Simulation summary

According to DFT-r2SCAN, Mo3Ge2 (C2/m) has a crystallographic density Dx of 9.42 g cm⁻³, an energy above the lowest-energy combination of other phases of 196 meV per atom, a cohesive energy Ec of 4.89 eV per atom and a DOS at EF of 0.80 per eV per atom.

At the DFT-r2SCAN level, BaTa3Zn5 (P-3m1) shows a crystallographic density Dx of 8.66 g cm⁻³, an energy above the lowest-energy combination of other phases of 47 meV per atom and a DOS at EF of 0.48 per eV per atom.

According to DFT-r2SCAN, Au2SbI (C2/m) has a crystallographic density Dx of 8.56 g cm⁻³, an energy above the lowest-energy combination of other phases of 62 meV per atom, a cohesive energy Ec of 2.74 eV per atom and a DOS at EF of 0.33 per eV per atom.

At the r²SCAN+rVV10 level, In2CrTe6 (P-3m1) shows a crystallographic density Dx of 6.67 g cm⁻³, an energy above the lowest-energy combination of other phases of 163 meV per atom, a cohesive energy Ec of 2.88 eV per atom and a DOS at EF of 0.36 per eV per atom.

According to DFT-r2SCAN, Sc5Ge2 (Ibam) has a crystallographic density Dx of 4.09 g cm⁻³, an energy above the lowest-energy combination of other phases of 52 meV per atom, a cohesive energy Ec of 4.63 eV per atom and a DOS at EF of 0.68 per eV per atom.

At the r²SCAN+rVV10 level, Rb5K4Pt2C4I5 (C2) shows a crystallographic density Dx of 3.72 g cm⁻³, an energy above the lowest-energy combination of other phases of 41 meV per atom and a cohesive energy Ec of 3.79 eV per atom.

According to DFT-r2SCAN, Ba2GaO3 (P-1) has a crystallographic density Dx of 5.48 g cm⁻³, an energy above the lowest-energy combination of other phases of 32 meV per atom and a cohesive energy Ec of 5.09 eV per atom.

According to r²SCAN+rVV10, NiAlAsSe (P3m1) has a crystallographic density Dx of 5.23 g cm⁻³, an energy above the lowest-energy combination of other phases of 146 meV per atom, a cohesive energy Ec of 4.11 eV per atom and a DOS at EF of 0.22 per eV per atom.

At the r²SCAN+rVV10 level, YNi4PSe4 (C2/m) shows a crystallographic density Dx of 6.12 g cm⁻³, an energy above the lowest-energy combination of other phases of 75 meV per atom, a cohesive energy Ec of 4.63 eV per atom and a DOS at EF of 0.47 per eV per atom.

At the DFT-r2SCAN level, RhSCl (F-43m) shows a crystallographic density Dx of 4.47 g cm⁻³, an energy above the lowest-energy combination of other phases of 19 meV per atom and a cohesive energy Ec of 3.98 eV per atom.

At the r²SCAN+rVV10 level, Pt2Se (Cmcm) shows a crystallographic density Dx of 13.84 g cm⁻³, an energy above the lowest-energy combination of other phases of 183 meV per atom, a cohesive energy Ec of 5.07 eV per atom and a DOS at EF of 0.78 per eV per atom.

According to DFT-r2SCAN, Be6SiC4 (P-4m2) has a crystallographic density Dx of 2.66 g cm⁻³, an energy above the lowest-energy combination of other phases of 49 meV per atom and a cohesive energy Ec of 5.51 eV per atom.

At the DFT-r2SCAN level, NiZn2Al (Amm2) (NSP calculation) shows a crystallographic density Dx of 6.63 g cm⁻³, a cohesive energy Ec of 3.08 eV per atom and a DOS at EF of 0.344 per eV per atom.

At the r²SCAN+rVV10 level, CuCoAuSe3 (Pm) shows a crystallographic density Dx of 8.91 g cm⁻³, an energy above the lowest-energy combination of other phases of 71 meV per atom, a cohesive energy Ec of 3.70 eV per atom and a DOS at EF of 0.34 per eV per atom.

At the DFT-r2SCAN level, CoRu7 (P-6m2) shows a crystallographic density Dx of 12.07 g cm⁻³, an energy above the lowest-energy combination of other phases of 77 meV per atom, a cohesive energy Ec of 6.02 eV per atom and a DOS at EF of 0.98 per eV per atom.

At the DFT-r2SCAN level, CoNi4Pt (Cmmm) shows a crystallographic density Dx of 11.77 g cm⁻³, an energy above the lowest-energy combination of other phases of 21 meV per atom, a cohesive energy Ec of 4.88 eV per atom and a DOS at EF of 0.87 per eV per atom.

According to r²SCAN+rVV10, Y2TaTe5 (P-1) has a crystallographic density Dx of 6.31 g cm⁻³, an energy above the lowest-energy combination of other phases of 112 meV per atom and a cohesive energy Ec of 4.79 eV per atom.

According to DFT-r2SCAN, Co3Pd3GeSi2 (P-62m) has a crystallographic density Dx of 8.85 g cm⁻³, an energy above the lowest-energy combination of other phases of 137 meV per atom, a cohesive energy Ec of 4.73 eV per atom and a DOS at EF of 0.47 per eV per atom.

At the r²SCAN+rVV10 level, PtO(SeO4) (I-4) shows a crystallographic density Dx of 7.44 g cm⁻³, an energy above the lowest-energy combination of other phases of 278 meV per atom, a cohesive energy Ec of 3.66 eV per atom and a DOS at EF of 0.29 per eV per atom.

According to r²SCAN+rVV10, NiSc2Se5 (P-6m2) has a crystallographic density Dx of 5.06 g cm⁻³, an energy above the lowest-energy combination of other phases of 143 meV per atom, a cohesive energy Ec of 4.58 eV per atom and a DOS at EF of 0.25 per eV per atom.

At the DFT-r2SCAN level, Mn2Co3Ga (R-3m) shows a crystallographic density Dx of 7.66 g cm⁻³, an energy above the lowest-energy combination of other phases of 42 meV per atom, a cohesive energy Ec of 4.08 eV per atom and a DOS at EF of 0.40 per eV per atom.

As measured, Nb2AlC (P63/mmc) has a density of 6.44 g/cm³ (ceramic). At the DFT-r2SCAN level, 211 MAX phase Nb2AlC shows a crystallographic density Dx of 6.41 g cm⁻³, an energy above the lowest-energy combination of other phases of 1 meV per atom, a cohesive energy Ec of 6.61 eV per atom and a DOS at EF of 0.39 per eV per atom.

According to r²SCAN+rVV10, LaHfSbO6 (C2) has a crystallographic density Dx of 7.10 g cm⁻³, an energy above the lowest-energy combination of other phases of 46 meV per atom and a cohesive energy Ec of 6.42 eV per atom.

According to DFT-r2SCAN, Sc2Sn (P4/nmm) has a crystallographic density Dx of 4.85 g cm⁻³, an energy above the lowest-energy combination of other phases of 26 meV per atom, a cohesive energy Ec of 4.42 eV per atom and a DOS at EF of 0.62 per eV per atom.

At the DFT-r2SCAN level, Cr3Pt4Ga (P4/mmm) shows a crystallographic density Dx of 14.39 g cm⁻³, an energy above the lowest-energy combination of other phases of 10 meV per atom, a cohesive energy Ec of 5.03 eV per atom and a DOS at EF of 0.53 per eV per atom.

According to DFT-r2SCAN, Ru3WO8 (Immm) has a crystallographic density Dx of 7.90 g cm⁻³, an energy above the lowest-energy combination of other phases of 33 meV per atom, a cohesive energy Ec of 5.62 eV per atom and a DOS at EF of 0.27 per eV per atom.

At the DFT-r2SCAN level, MnHf2TaN5 (P1) shows a crystallographic density Dx of 9.66 g cm⁻³, an energy above the lowest-energy combination of other phases of 50 meV per atom and a cohesive energy Ec of 6.72 eV per atom.

Experiment gives As2Te3 (C2/m) a density of 6.25 g/cm³ (monoclinic). At the rev-vdW-DF2 level, alpha-arsenic telluride shows a crystallographic density Dx of 6.13 g cm⁻³ and an energy above the lowest-energy combination of other phases of -10 meV per atom.

At the DFT-r2SCAN level, ScGa2N3 (Imm2) shows a crystallographic density Dx of 5.48 g cm⁻³, an energy above the lowest-energy combination of other phases of 33 meV per atom and a cohesive energy Ec of 5.14 eV per atom.

When GeTeS (α) is measured, the density is 5.1 g/cm³. According to DFT-r2SCAN, GeTeS (P2_1/c) has a crystallographic density Dx of 4.10 g cm⁻³, an energy above the lowest-energy combination of other phases of -8 meV per atom and a cohesive energy Ec of 3.27 eV per atom.

According to DFT-r2SCAN, Ba3Sb2P4 (P2_1) has a crystallographic density Dx of 4.66 g cm⁻³, an energy above the lowest-energy combination of other phases of 46 meV per atom and a cohesive energy Ec of 3.68 eV per atom.

According to r²SCAN+rVV10, TiWO5 (P21) has a crystallographic density Dx of 6.60 g cm⁻³, an energy above the lowest-energy combination of other phases of 23 meV per atom and a cohesive energy Ec of 6.70 eV per atom.